Relaxed structures from a DFT study of C on N's site next to Zn on Al's site in AlN (P63mc)

They can include metastable forms and reference structures, such as a clean host or a free molecule. Learned potentials proposed many of the starting structures, and made any amorphous part.

A periodic cell (Al149CN149Zn), relaxed in r2SCAN:
300
Lattice="15.5355 0 0 -7.7677 13.4541 0 0 0 14.9367" pbc="T T T"
Al -0.001 1.794 0.001
Al 3.105 1.79 0.002
Al 6.216 1.79 0.001
Al 9.321 1.793 0
Al 12.428 1.794 0
Al -1.554 4.485 0.001
Al 1.553 4.485 0.003
Al 4.661 4.468 0.005
Al 7.769 4.483 0.002
Al 10.875 4.484 0
Al -3.108 7.175 -0.001
Al -0.005 7.176 0.002
Al 3.092 7.185 0.006
Al 6.226 7.182 0.005
Al 9.324 7.175 0.002
Al -4.661 9.866 0.001
Al -1.555 9.867 0.001
Al 1.55 9.871 0.001
Al 4.659 9.868 0.003
Al 7.769 9.87 0.002
Al -6.215 12.557 0
Al -3.108 12.557 0.001
Al -0.001 12.557 -0.001
Al 3.106 12.558 0
Al 6.214 12.558 0.001
N -0.002 1.793 1.901
N 3.097 1.775 1.9
N 6.224 1.772 1.898
N 9.324 1.792 1.901
N 12.429 1.794 1.9
N 4.663 4.368 1.894
N -1.555 4.484 1.901
N 1.551 4.484 1.905
N 7.773 4.481 1.903
N 10.878 4.483 1.901
N -3.108 7.177 1.898
N -0.023 7.178 1.899
N 3.005 7.237 1.893
N 6.312 7.231 1.895
N 9.342 7.176 1.899
N -4.66 9.868 1.9
N -1.558 9.868 1.9
N 1.539 9.887 1.898
N 4.66 9.872 1.904
N 7.778 9.884 1.9
N -6.214 12.556 1.899
N -3.108 12.554 1.9
N -0.002 12.556 1.898
N 3.106 12.56 1.901
N 6.214 12.56 1.901
Zn 4.656 6.278 2.352
Al 1.548 0.89 2.49
Al 4.661 0.893 2.487
Al 7.773 0.889 2.489
Al 10.877 0.898 2.49
Al 13.981 0.898 2.491
Al -0.002 3.587 2.491
Al 3.097 3.567 2.492
Al 6.229 3.564 2.491
Al 9.326 3.585 2.491
Al 12.429 3.586 2.491
Al -1.563 6.278 2.49
Al 1.529 6.281 2.492
Al 7.792 6.276 2.491
Al 10.883 6.277 2.489
Al -3.108 8.969 2.488
Al -0.004 8.972 2.487
Al 3.092 8.994 2.491
Al 6.224 8.99 2.491
Al 9.323 8.97 2.487
Al -4.662 11.66 2.488
Al -1.555 11.66 2.488
Al 1.549 11.669 2.489
Al 4.66 11.665 2.491
Al 7.77 11.668 2.489
N 1.546 0.889 4.391
N 4.661 0.889 4.391
N 7.778 0.886 4.39
N 10.878 0.898 4.391
N 13.981 0.899 4.391
N 6.246 3.541 4.39
N -0.001 3.587 4.392
N 3.091 3.554 4.392
N 9.329 3.584 4.391
N 12.43 3.586 4.391
N -1.566 6.277 4.391
N 1.509 6.282 4.392
N 7.81 6.275 4.391
N 10.886 6.275 4.391
N -3.109 8.969 4.391
N -0.008 8.975 4.391
N 3.08 9.02 4.39
N 6.231 9.002 4.392
N 9.325 8.972 4.391
N -4.662 11.66 4.391
N -1.555 11.66 4.391
N 1.548 11.675 4.39
N 4.661 11.666 4.392
N 7.77 11.67 4.391
C 4.64 6.274 4.526
Al -0.001 1.794 4.98
Al 3.099 1.77 4.982
Al 6.227 1.764 4.982
Al 9.325 1.791 4.98
Al 12.429 1.794 4.98
Al 4.678 4.371 4.972
Al -1.554 4.484 4.98
Al 1.555 4.487 4.979
Al 7.774 4.478 4.978
Al 10.879 4.483 4.98
Al -3.108 7.177 4.982
Al -0.028 7.181 4.982
Al 3.011 7.245 4.972
Al 6.308 7.224 4.974
Al 9.347 7.178 4.981
Al -4.659 9.868 4.98
Al -1.56 9.869 4.98
Al 1.533 9.893 4.982
Al 4.657 9.872 4.978
Al 7.782 9.885 4.981
Al -6.214 12.556 4.982
Al -3.108 12.552 4.98
Al -0.002 12.557 4.983
Al 3.107 12.561 4.98
Al 6.214 12.561 4.98
N 0 1.793 6.881
N 3.106 1.788 6.882
N 6.215 1.787 6.883
N 9.321 1.792 6.881
N 12.428 1.794 6.881
N -1.554 4.485 6.881
N 1.553 4.485 6.88
N 4.662 4.472 6.88
N 7.77 4.482 6.88
N 10.876 4.485 6.881
N -3.109 7.177 6.882
N -0.008 7.179 6.883
N 3.094 7.184 6.881
N 6.22 7.179 6.877
N 9.325 7.177 6.882
N -4.661 9.867 6.88
N -1.557 9.867 6.881
N 1.546 9.872 6.883
N 4.659 9.869 6.88
N 7.77 9.869 6.882
N -6.214 12.556 6.882
N -3.109 12.555 6.881
N -0.003 12.556 6.883
N 3.106 12.558 6.881
N 6.214 12.558 6.881
Al 4.656 6.278 7.449
Al 1.551 0.895 7.472
Al 4.66 0.893 7.472
Al 7.77 0.894 7.473
Al 10.875 0.897 7.47
Al 13.982 0.898 7.47
Al -0.002 3.587 7.468
Al 3.099 3.581 7.469
Al 6.224 3.58 7.471
Al 9.325 3.585 7.469
Al 12.429 3.587 7.47
Al -1.558 6.278 7.472
Al 1.542 6.276 7.47
Al 7.776 6.272 7.47
Al 10.877 6.277 7.472
Al -3.109 8.97 7.471
Al -0.005 8.972 7.472
Al 3.103 8.982 7.471
Al 6.213 8.98 7.469
Al 9.323 8.971 7.472
Al -4.661 11.659 7.471
Al -1.556 11.66 7.471
Al 1.551 11.664 7.473
Al 4.66 11.664 7.469
Al 7.767 11.663 7.472
N 1.552 0.897 9.371
N 4.66 0.896 9.37
N 7.768 0.897 9.371
N 10.875 0.897 9.37
N 13.981 0.897 9.37
N -0.001 3.588 9.368
N 3.107 3.588 9.368
N 6.214 3.587 9.369
N 9.321 3.587 9.368
N 12.428 3.588 9.37
N -1.555 6.278 9.371
N 1.552 6.279 9.369
N 4.659 6.278 9.354
N 7.766 6.279 9.368
N 10.874 6.278 9.371
N -3.109 8.97 9.371
N -0.002 8.97 9.371
N 3.106 8.97 9.37
N 6.213 8.968 9.367
N 9.321 8.969 9.37
N -4.662 11.66 9.371
N -1.555 11.66 9.371
N 1.553 11.661 9.371
N 4.66 11.661 9.368
N 7.767 11.66 9.371
Al -0.001 1.794 9.959
Al 3.107 1.793 9.959
Al 6.213 1.792 9.96
Al 9.322 1.794 9.96
Al 12.428 1.794 9.959
Al -1.554 4.484 9.959
Al 1.552 4.484 9.958
Al 4.66 4.487 9.957
Al 7.768 4.484 9.958
Al 10.875 4.484 9.959
Al -3.108 7.176 9.96
Al -0.002 7.177 9.959
Al 3.108 7.175 9.957
Al 6.21 7.174 9.957
Al 9.321 7.176 9.959
Al -4.662 9.866 9.961
Al -1.555 9.867 9.961
Al 1.551 9.867 9.96
Al 4.66 9.868 9.958
Al 7.768 9.866 9.959
Al -6.215 12.557 9.96
Al -3.108 12.556 9.961
Al -0.001 12.557 9.96
Al 3.107 12.558 9.96
Al 6.213 12.558 9.959
N -0.001 1.794 11.858
N 3.106 1.794 11.857
N 6.213 1.794 11.858
N 9.321 1.794 11.858
N 12.428 1.794 11.858
N -1.554 4.484 11.858
N 1.553 4.485 11.857
N 4.66 4.488 11.859
N 7.768 4.484 11.857
N 10.874 4.484 11.858
N -3.108 7.176 11.858
N -0.001 7.176 11.858
N 3.109 7.174 11.859
N 6.211 7.174 11.859
N 9.32 7.175 11.857
N -4.662 9.866 11.859
N -1.555 9.866 11.859
N 1.552 9.867 11.858
N 4.66 9.867 11.857
N 7.766 9.866 11.857
N -6.215 12.557 11.858
N -3.108 12.557 11.859
N -0.001 12.557 11.858
N 3.107 12.558 11.858
N 6.213 12.558 11.858
Al 1.552 0.897 12.448
Al 4.66 0.897 12.449
Al 7.768 0.897 12.447
Al 10.875 0.897 12.448
Al 13.981 0.897 12.448
Al -0.001 3.588 12.449
Al 3.106 3.587 12.447
Al 6.214 3.587 12.447
Al 9.321 3.587 12.449
Al 12.428 3.588 12.448
Al -1.555 6.278 12.448
Al 1.552 6.278 12.447
Al 7.767 6.278 12.447
Al 10.874 6.278 12.448
Al -3.108 8.969 12.449
Al -0.001 8.97 12.449
Al 3.106 8.971 12.447
Al 6.213 8.97 12.447
Al 9.32 8.969 12.449
Al -4.662 11.66 12.449
Al -1.555 11.66 12.449
Al 1.553 11.661 12.447
Al 4.66 11.661 12.449
Al 7.767 11.66 12.448
Al 4.659 6.278 12.461
N 1.551 0.896 14.346
N 4.66 0.896 14.348
N 7.77 0.896 14.345
N 10.875 0.897 14.348
N 13.981 0.897 14.348
N -0.001 3.588 14.349
N 3.102 3.585 14.344
N 6.219 3.584 14.344
N 9.322 3.587 14.348
N 12.428 3.587 14.348
N -1.556 6.277 14.346
N 1.548 6.277 14.344
N 7.771 6.276 14.345
N 10.876 6.277 14.345
N -3.108 8.969 14.348
N -0.002 8.97 14.347
N 3.105 8.976 14.344
N 6.214 8.974 14.345
N 9.32 8.969 14.348
N -4.662 11.66 14.348
N -1.555 11.66 14.347
N 1.553 11.663 14.345
N 4.66 11.662 14.348
N 7.767 11.662 14.346
N 4.659 6.278 14.372

A periodic cell (Al149CN149Zn, charge -1, net moment 1 μB), relaxed in r2SCAN:
300
Lattice="15.5355 0 0 -7.7677 13.4541 0 0 0 14.9367" pbc="T T T"
Al -0.001 1.795 0.002
Al 3.105 1.796 0.003
Al 6.214 1.796 0.003
Al 9.319 1.795 0.002
Al 12.427 1.794 0.002
Al -1.554 4.485 0.002
Al 1.556 4.487 0.001
Al 4.659 4.476 0.008
Al 7.763 4.487 0.001
Al 10.873 4.485 0.002
Al -3.108 7.175 0.001
Al 0 7.174 0.003
Al 3.098 7.18 0.008
Al 6.221 7.18 0.008
Al 9.318 7.174 0.003
Al -4.663 9.866 0.002
Al -1.554 9.866 0.002
Al 1.555 9.866 0.003
Al 4.659 9.862 0.001
Al 7.764 9.866 0.003
Al -6.216 12.558 0.001
Al -3.108 12.559 0.002
Al -0.001 12.558 0.001
Al 3.106 12.556 0.002
Al 6.213 12.556 0.002
N -0.004 1.793 1.902
N 3.095 1.774 1.898
N 6.224 1.774 1.898
N 9.323 1.793 1.902
N 12.427 1.794 1.901
N 4.659 4.363 1.871
N -1.557 4.483 1.902
N 1.549 4.483 1.901
N 7.77 4.483 1.901
N 10.876 4.483 1.902
N -3.108 7.176 1.899
N -0.025 7.176 1.898
N 3 7.237 1.87
N 6.318 7.237 1.87
N 9.343 7.176 1.898
N -4.659 9.868 1.901
N -1.558 9.868 1.901
N 1.54 9.886 1.898
N 4.659 9.87 1.901
N 7.779 9.886 1.898
N -6.215 12.557 1.899
N -3.108 12.554 1.9
N -0.002 12.557 1.899
N 3.106 12.56 1.902
N 6.212 12.56 1.902
Zn 4.659 6.279 2.44
Al 1.549 0.892 2.491
Al 4.659 0.898 2.487
Al 7.769 0.892 2.491
Al 10.874 0.898 2.492
Al 13.98 0.898 2.492
Al 0.001 3.589 2.492
Al 3.106 3.576 2.492
Al 6.212 3.576 2.492
Al 9.317 3.589 2.492
Al 12.427 3.587 2.492
Al -1.56 6.279 2.491
Al 1.542 6.285 2.492
Al 7.776 6.285 2.492
Al 10.879 6.279 2.491
Al -3.108 8.969 2.489
Al -0.001 8.969 2.487
Al 3.095 8.975 2.492
Al 6.224 8.975 2.492
Al 9.319 8.969 2.487
Al -4.662 11.661 2.489
Al -1.554 11.661 2.489
Al 1.55 11.665 2.491
Al 4.659 11.658 2.492
Al 7.769 11.665 2.491
N 1.544 0.887 4.392
N 4.659 0.887 4.391
N 7.774 0.887 4.392
N 10.875 0.898 4.392
N 13.979 0.898 4.392
N 3.085 3.545 4.391
N 6.234 3.545 4.391
N -0.004 3.586 4.393
N 9.323 3.586 4.393
N 12.427 3.586 4.392
N -1.568 6.277 4.392
N 1.505 6.282 4.391
N 7.814 6.282 4.391
N 10.886 6.277 4.392
N -3.108 8.97 4.391
N -0.01 8.975 4.391
N 3.08 9.009 4.391
N 6.239 9.009 4.391
N 9.329 8.975 4.391
N -4.662 11.66 4.391
N -1.555 11.66 4.391
N 1.547 11.672 4.392
N 4.659 11.664 4.393
N 7.771 11.672 4.392
C 4.659 6.279 4.535
Al -0.001 1.794 4.978
Al 3.098 1.776 4.98
Al 6.22 1.776 4.98
Al 9.32 1.794 4.979
Al 12.427 1.794 4.98
Al 4.659 4.423 4.975
Al -1.555 4.485 4.978
Al 1.56 4.489 4.974
Al 7.759 4.489 4.974
Al 10.873 4.485 4.979
Al -3.108 7.177 4.982
Al -0.021 7.178 4.98
Al 3.052 7.206 4.974
Al 6.266 7.206 4.974
Al 9.339 7.178 4.98
Al -4.659 9.868 4.979
Al -1.558 9.868 4.979
Al 1.54 9.882 4.98
Al 4.659 9.857 4.974
Al 7.778 9.882 4.98
Al -6.215 12.557 4.982
Al -3.108 12.554 4.979
Al -0.002 12.557 4.982
Al 3.106 12.557 4.978
Al 6.213 12.557 4.978
N -0.002 1.793 6.881
N 3.103 1.783 6.883
N 6.216 1.783 6.883
N 9.321 1.793 6.881
N 12.427 1.794 6.881
N -1.556 4.485 6.881
N 1.551 4.484 6.88
N 4.659 4.455 6.898
N 7.768 4.484 6.88
N 10.875 4.485 6.881
N -3.108 7.177 6.883
N -0.012 7.179 6.883
N 3.08 7.19 6.898
N 6.238 7.19 6.898
N 9.33 7.179 6.883
N -4.659 9.868 6.881
N -1.558 9.868 6.881
N 1.544 9.874 6.883
N 4.659 9.868 6.88
N 7.774 9.874 6.883
N -6.214 12.556 6.883
N -3.108 12.554 6.881
N -0.003 12.556 6.883
N 3.105 12.559 6.881
N 6.214 12.559 6.881
Al 4.659 6.279 7.414
Al 1.551 0.895 7.471
Al 4.659 0.895 7.469
Al 7.768 0.895 7.471
Al 10.874 0.897 7.469
Al 13.98 0.897 7.469
Al -0.001 3.588 7.465
Al 3.102 3.581 7.469
Al 6.216 3.581 7.469
Al 9.319 3.588 7.465
Al 12.427 3.588 7.469
Al -1.557 6.279 7.471
Al 1.545 6.279 7.469
Al 7.774 6.279 7.469
Al 10.876 6.279 7.471
Al -3.108 8.97 7.47
Al -0.003 8.971 7.469
Al 3.102 8.976 7.469
Al 6.217 8.976 7.469
Al 9.322 8.971 7.469
Al -4.661 11.66 7.47
Al -1.555 11.66 7.47
Al 1.551 11.663 7.471
Al 4.659 11.66 7.465
Al 7.767 11.663 7.471
N 4.659 6.279 9.342
N 1.55 0.896 9.371
N 4.659 0.895 9.37
N 7.768 0.896 9.371
N 10.874 0.897 9.369
N 13.98 0.897 9.369
N -0.004 3.586 9.366
N 3.101 3.584 9.37
N 6.217 3.584 9.37
N 9.323 3.586 9.367
N 12.427 3.587 9.369
N -1.557 6.278 9.37
N 1.546 6.277 9.37
N 7.772 6.277 9.37
N 10.876 6.278 9.371
N -3.108 8.97 9.371
N -0.003 8.971 9.37
N 3.105 8.976 9.37
N 6.214 8.975 9.37
N 9.322 8.971 9.37
N -4.662 11.66 9.371
N -1.555 11.66 9.371
N 1.552 11.663 9.37
N 4.659 11.664 9.366
N 7.767 11.663 9.37
Al 4.659 4.49 9.942
Al 3.11 7.173 9.942
Al 6.208 7.173 9.942
Al -0.002 1.795 9.958
Al 3.105 1.793 9.958
Al 6.213 1.793 9.958
Al 9.32 1.795 9.958
Al 12.427 1.794 9.959
Al -1.555 4.484 9.958
Al 1.55 4.484 9.955
Al 7.768 4.484 9.955
Al 10.873 4.484 9.958
Al -3.108 7.175 9.96
Al -0.002 7.176 9.958
Al 9.321 7.176 9.958
Al -4.662 9.866 9.96
Al -1.555 9.866 9.96
Al 1.552 9.867 9.958
Al 4.659 9.868 9.955
Al 7.767 9.867 9.958
Al -6.216 12.557 9.96
Al -3.108 12.557 9.96
Al -0.001 12.557 9.96
Al 3.106 12.558 9.958
Al 6.212 12.558 9.958
N 4.659 4.486 11.846
N 3.107 7.175 11.846
N 6.212 7.175 11.846
N -0.002 1.794 11.858
N 3.106 1.792 11.855
N 6.213 1.792 11.855
N 9.321 1.794 11.858
N 12.427 1.794 11.859
N -1.555 4.484 11.858
N 1.55 4.483 11.852
N 7.769 4.483 11.852
N 10.874 4.484 11.858
N -3.108 7.176 11.858
N -0.004 7.177 11.855
N 9.322 7.177 11.855
N -4.661 9.867 11.859
N -1.555 9.867 11.859
N 1.55 9.868 11.855
N 4.659 9.87 11.852
N 7.768 9.868 11.855
N -6.215 12.557 11.858
N -3.108 12.557 11.859
N -0.002 12.557 11.858
N 3.106 12.558 11.858
N 6.212 12.558 11.858
Al 1.553 0.898 12.448
Al 4.659 0.898 12.449
Al 7.766 0.898 12.448
Al 10.873 0.897 12.449
Al 13.981 0.897 12.449
Al 0 3.589 12.449
Al 3.106 3.59 12.441
Al 6.212 3.59 12.441
Al 9.319 3.589 12.449
Al 12.427 3.588 12.449
Al -1.554 6.279 12.448
Al 1.554 6.278 12.441
Al 7.765 6.278 12.441
Al 10.873 6.279 12.448
Al -3.108 8.969 12.449
Al 0 8.969 12.449
Al 3.107 8.968 12.441
Al 6.212 8.968 12.441
Al 9.319 8.969 12.449
Al -4.662 11.661 12.449
Al -1.555 11.661 12.449
Al 1.553 11.66 12.448
Al 4.659 11.659 12.449
Al 7.766 11.66 12.448
Al 4.659 6.279 12.45
N 1.55 0.896 14.345
N 4.659 0.897 14.347
N 7.768 0.896 14.345
N 10.874 0.897 14.348
N 13.98 0.897 14.348
N -0.003 3.587 14.347
N 3.1 3.584 14.333
N 6.219 3.585 14.333
N 9.321 3.587 14.347
N 12.427 3.588 14.348
N -1.557 6.278 14.345
N 1.546 6.275 14.333
N 4.659 6.279 14.349
N 7.772 6.275 14.333
N 10.875 6.278 14.345
N -3.108 8.97 14.348
N -0.002 8.97 14.346
N 3.106 8.976 14.333
N 6.213 8.976 14.333
N 9.32 8.97 14.346
N -4.662 11.66 14.348
N -1.555 11.66 14.348
N 1.552 11.663 14.345
N 4.659 11.662 14.347
N 7.766 11.663 14.345

A periodic cell (Al149CN149Zn, charge -2), relaxed in r2SCAN:
300
Lattice="15.5355 0 0 -7.7677 13.4541 0 0 0 14.9367" pbc="T T T"
Al 0.001 1.796 0.003
Al 3.106 1.804 0.003
Al 6.212 1.804 0.003
Al 9.318 1.796 0.003
Al 12.427 1.794 0.003
Al -1.552 4.486 0.003
Al 4.659 4.485 0.004
Al 10.871 4.486 0.003
Al -3.108 7.174 0.003
Al 0.008 7.171 0.003
Al 3.106 7.176 0.004
Al 6.213 7.176 0.004
Al 9.311 7.171 0.003
Al -4.665 9.865 0.004
Al -1.552 9.865 0.004
Al 1.561 9.861 0.003
Al 7.758 9.861 0.003
Al -6.217 12.558 0.003
Al -3.108 12.561 0.004
Al 0 12.558 0.003
Al 3.106 12.555 0.003
Al 6.212 12.555 0.003
N 4.659 4.356 1.838
N 2.994 7.24 1.838
N 6.325 7.24 1.838
N -0.005 1.794 1.902
N 3.093 1.774 1.897
N 6.225 1.774 1.897
N 9.323 1.794 1.902
N 12.427 1.794 1.902
N -1.557 4.482 1.902
N 1.55 4.484 1.896
N 7.768 4.484 1.896
N 10.876 4.482 1.902
N -3.108 7.175 1.9
N -0.025 7.174 1.897
N 9.343 7.175 1.897
N -4.66 9.868 1.901
N -1.557 9.868 1.901
N 1.542 9.887 1.897
N 4.659 9.869 1.896
N 7.777 9.887 1.897
N -6.216 12.558 1.9
N -3.108 12.555 1.901
N -0.001 12.557 1.9
N 3.107 12.561 1.902
N 6.212 12.561 1.902
Al 1.552 0.895 2.491
Al 4.659 0.904 2.486
Al 7.767 0.895 2.491
Al 10.874 0.897 2.492
Al 13.981 0.897 2.492
Al 0.008 3.593 2.492
Al 3.122 3.59 2.491
Al 6.196 3.59 2.491
Al 9.311 3.593 2.492
Al 12.427 3.588 2.492
Al -1.557 6.279 2.491
Al 1.562 6.292 2.491
Al 7.756 6.292 2.49
Al 10.875 6.279 2.491
Al -3.108 8.968 2.489
Al 0.004 8.966 2.486
Al 3.099 8.954 2.49
Al 6.219 8.954 2.49
Al 9.314 8.966 2.486
Al 4.659 11.65 2.492
Al -4.663 11.661 2.489
Al -1.554 11.661 2.489
Al 1.551 11.662 2.491
Al 7.768 11.662 2.491
Zn 4.659 6.279 2.59
N 1.545 0.886 4.392
N 4.659 0.886 4.391
N 7.773 0.886 4.392
N 10.875 0.898 4.392
N 13.979 0.898 4.392
N 3.089 3.546 4.392
N 6.23 3.546 4.392
N -0.002 3.587 4.393
N 9.321 3.587 4.393
N 12.427 3.586 4.392
N -1.568 6.278 4.392
N 1.508 6.285 4.392
N 7.811 6.285 4.392
N 10.886 6.278 4.392
N -3.108 8.97 4.391
N -0.011 8.975 4.391
N 3.078 9.005 4.392
N 6.24 9.005 4.392
N 9.33 8.975 4.391
N -4.661 11.66 4.391
N -1.556 11.66 4.391
N 1.546 11.672 4.392
N 4.659 11.661 4.393
N 7.772 11.672 4.392
C 4.659 6.279 4.574
Al 0.001 1.796 4.977
Al 3.101 1.784 4.978
Al 6.217 1.784 4.978
Al 9.317 1.796 4.977
Al 12.427 1.794 4.979
Al -1.552 4.486 4.977
Al 1.572 4.496 4.971
Al 4.659 4.465 4.994
Al 7.747 4.496 4.971
Al 10.87 4.486 4.977
Al -3.108 7.176 4.981
Al -0.013 7.177 4.978
Al 3.088 7.186 4.994
Al 6.23 7.186 4.994
Al 9.331 7.177 4.978
Al 4.659 9.844 4.971
Al -4.661 9.867 4.978
Al -1.556 9.867 4.978
Al 1.546 9.876 4.978
Al 7.773 9.876 4.978
Al -6.215 12.557 4.981
Al -3.108 12.556 4.978
Al -0.002 12.557 4.981
Al 3.106 12.554 4.977
Al 6.212 12.554 4.977
N -0.003 1.792 6.88
N 3.1 1.776 6.883
N 6.219 1.776 6.883
N 9.322 1.792 6.88
N 12.427 1.794 6.881
N 4.659 4.417 6.925
N -1.558 4.484 6.88
N 1.55 4.484 6.881
N 7.768 4.484 6.881
N 10.876 4.484 6.88
N -3.108 7.178 6.882
N -0.02 7.179 6.883
N 3.047 7.209 6.925
N 6.271 7.21 6.925
N 9.339 7.179 6.883
N -4.658 9.869 6.881
N -1.559 9.869 6.881
N 1.54 9.881 6.883
N 4.659 9.869 6.881
N 7.779 9.881 6.883
N -6.214 12.556 6.882
N -3.108 12.553 6.881
N -0.003 12.556 6.882
N 3.105 12.56 6.88
N 6.214 12.56 6.88
Al 4.659 6.279 7.307
Al 1.55 0.894 7.469
Al 4.659 0.896 7.466
Al 7.768 0.894 7.469
Al 10.873 0.897 7.467
Al 13.981 0.897 7.467
Al 0.001 3.589 7.462
Al 3.102 3.575 7.472
Al 6.216 3.575 7.472
Al 9.317 3.589 7.462
Al 12.427 3.588 7.467
Al -1.559 6.279 7.469
Al 1.54 6.282 7.472
Al 7.779 6.282 7.472
Al 10.877 6.279 7.469
Al -3.108 8.97 7.469
Al -0.002 8.97 7.466
Al 3.097 8.979 7.472
Al 6.222 8.979 7.472
Al 9.321 8.97 7.466
Al -4.662 11.66 7.469
Al -1.555 11.66 7.469
Al 1.55 11.664 7.469
Al 4.659 11.657 7.462
Al 7.768 11.664 7.469
N 4.659 6.279 9.304
N 1.549 0.894 9.37
N 4.659 0.894 9.368
N 7.77 0.894 9.37
N 10.875 0.898 9.369
N 13.979 0.898 9.369
N -0.008 3.584 9.364
N 3.093 3.578 9.373
N 6.225 3.578 9.373
N 9.326 3.584 9.364
N 12.427 3.587 9.369
N -1.559 6.277 9.37
N 1.537 6.273 9.373
N 7.781 6.273 9.373
N 10.878 6.277 9.37
N -3.108 8.97 9.371
N -0.004 8.971 9.368
N 3.103 8.985 9.373
N 6.215 8.985 9.373
N 9.323 8.971 9.368
N -4.662 11.66 9.371
N -1.555 11.66 9.371
N 1.551 11.665 9.37
N 4.659 11.668 9.364
N 7.767 11.665 9.37
Al 4.659 4.498 9.913
Al 3.117 7.169 9.913
Al 6.201 7.169 9.913
Al -0.002 1.795 9.957
Al 3.105 1.793 9.957
Al 6.213 1.793 9.957
Al 9.321 1.795 9.957
Al 12.427 1.794 9.958
Al -1.555 4.484 9.957
Al 1.548 4.483 9.952
Al 7.77 4.483 9.952
Al 10.873 4.484 9.957
Al -3.108 7.175 9.96
Al -0.003 7.176 9.957
Al 9.321 7.176 9.957
Al -4.663 9.866 9.96
Al -1.554 9.866 9.96
Al 1.551 9.868 9.957
Al 4.659 9.871 9.952
Al 7.767 9.868 9.957
Al -6.216 12.558 9.96
Al -3.108 12.558 9.96
Al -0.001 12.558 9.96
Al 3.106 12.558 9.957
Al 6.212 12.558 9.957
N 1.546 4.481 11.846
N 4.659 4.485 11.825
N 7.772 4.481 11.846
N 3.106 7.175 11.825
N 6.212 7.175 11.825
N 4.659 9.873 11.846
N -0.002 1.794 11.857
N 3.106 1.788 11.853
N 6.213 1.788 11.853
N 9.321 1.794 11.857
N 12.427 1.794 11.859
N -1.556 4.484 11.857
N 10.875 4.484 11.857
N -3.108 7.176 11.859
N -0.006 7.179 11.853
N 9.325 7.179 11.853
N -4.661 9.867 11.859
N -1.556 9.867 11.859
N 1.547 9.869 11.853
N 7.771 9.87 11.853
N -6.215 12.557 11.859
N -3.108 12.556 11.859
N -0.002 12.557 11.859
N 3.106 12.559 11.857
N 6.213 12.559 11.857
Al 1.554 0.899 12.449
Al 4.659 0.899 12.449
Al 7.765 0.899 12.449
Al 10.873 0.897 12.45
Al 13.981 0.897 12.45
Al 0.002 3.59 12.449
Al 3.109 3.592 12.43
Al 6.21 3.592 12.43
Al 9.317 3.59 12.449
Al 12.427 3.589 12.45
Al -1.553 6.279 12.449
Al 1.557 6.279 12.43
Al 4.659 6.279 12.43
Al 7.761 6.279 12.43
Al 10.871 6.279 12.449
Al 0.001 8.968 12.449
Al 3.108 8.965 12.43
Al 6.211 8.965 12.43
Al 9.318 8.968 12.449
Al 1.553 11.658 12.449
Al 4.659 11.657 12.449
Al 7.766 11.658 12.449
Al -3.108 8.969 12.45
Al -4.662 11.661 12.45
Al -1.555 11.661 12.45
N 1.551 0.896 14.345
N 4.659 0.897 14.346
N 7.768 0.896 14.345
N 10.874 0.897 14.348
N 13.98 0.897 14.348
N -0.003 3.587 14.346
N 3.098 3.585 14.318
N 6.221 3.585 14.318
N 9.322 3.587 14.346
N 12.427 3.588 14.348
N -1.556 6.278 14.345
N 1.545 6.274 14.318
N 4.659 6.279 14.319
N 7.773 6.274 14.318
N 10.875 6.278 14.345
N -3.108 8.97 14.348
N -0.001 8.969 14.346
N 3.107 8.978 14.318
N 6.212 8.978 14.318
N 9.32 8.969 14.346
N -4.662 11.66 14.348
N -1.555 11.66 14.348
N 1.552 11.662 14.345
N 4.659 11.663 14.346
N 7.766 11.662 14.345
Al 1.561 4.49 14.934
Al 7.757 4.49 14.934
Al 4.659 9.856 14.934
